First-principles data

HfZr2NiPt2Al3 (Amm2); r²SCAN; elastic modulus c11 216 GPa; elastic modulus c12 136 GPa; elastic modulus c13 131 GPa; elastic modulus c22 265 GPa; elastic modulus c23 96.4 GPa; elastic modulus c33 267 GPa
TaNb2C3 (C2/m); r²SCAN; elastic modulus c11 600 GPa; elastic modulus c12 165 GPa; elastic modulus c13 198 GPa; elastic modulus c22 604 GPa; elastic modulus c23 195 GPa; elastic modulus c33 568 GPa
ascharite (Mg2[B2O4(OH)](OH)); r²SCAN; elastic modulus c46 -8.7 GPa
Gd2Si2O7 (C2/m); r²SCAN; elastic modulus c46 31.0 GPa
bismuth tantalate (Pnc2); r²SCAN; elastic modulus c11 184 GPa; elastic modulus c12 117 GPa; elastic modulus c13 46.9 GPa; elastic modulus c22 204 GPa; elastic modulus c23 90.5 GPa; elastic modulus c33 143 GPa
cobalt(II) telluride (P6_3/mmc); r²SCAN; elastic modulus c11 139 GPa; elastic modulus c12 47.2 GPa; elastic modulus c13 52.4 GPa; elastic modulus c33 150 GPa; elastic modulus c44 43.3 GPa
NaBa4B3N6 (Im-3m); r²SCAN; elastic modulus c11 116 GPa; elastic modulus c12 43.6 GPa; elastic modulus c44 29.2 GPa
sodium manganese pyrophosphate (P-1); r²SCAN+U; elastic modulus c45 4.4 GPa; elastic modulus c46 -1.7 GPa; elastic modulus c56 9.0 GPa
Na4Cu(P3O9)2·4H2O (P-1); r²SCAN; elastic modulus c11 67.5 GPa; elastic modulus c12 19.1 GPa; elastic modulus c13 23.6 GPa; elastic modulus c22 61.8 GPa; elastic modulus c23 22.2 GPa; elastic modulus c33 76.4 GPa
CaLa2Au3 (Cmmm); r²SCAN; elastic modulus c11 97.8 GPa; elastic modulus c12 55.0 GPa; elastic modulus c13 51.3 GPa; elastic modulus c22 84.8 GPa; elastic modulus c23 41.3 GPa; elastic modulus c33 87.8 GPa
Cs2MnV2O6Br2 (Cmm2); r²SCAN+U; elastic modulus c44 15.9 GPa; elastic modulus c55 2.3 GPa; elastic modulus c66 19.9 GPa
Sc3Ag (Immm); r²SCAN; elastic modulus c11 113 GPa; elastic modulus c12 47.6 GPa; elastic modulus c13 55.6 GPa; elastic modulus c22 117 GPa; elastic modulus c23 17.8 GPa; elastic modulus c33 127 GPa
CdCo(AsO4)(OH) (Pnma); r²SCAN+U; elastic modulus c44 43.4 GPa; elastic modulus c55 40.9 GPa; elastic modulus c66 25.2 GPa
Au5ZnSb (P4/mmm); r²SCAN; elastic modulus c11 132 GPa; elastic modulus c12 106 GPa; elastic modulus c13 105 GPa; elastic modulus c33 131 GPa; elastic modulus c44 24.5 GPa; elastic modulus c66 33.3 GPa
Ca2Zn3Ge (Pmc2_1); r²SCAN; elastic modulus c44 30.6 GPa; elastic modulus c55 36.5 GPa; elastic modulus c66 58.1 GPa
La3RuIn3Ge2 (P-62m); r²SCAN; elastic modulus c11 115 GPa; elastic modulus c12 42.7 GPa; elastic modulus c13 53.4 GPa; elastic modulus c33 140 GPa; elastic modulus c44 60.0 GPa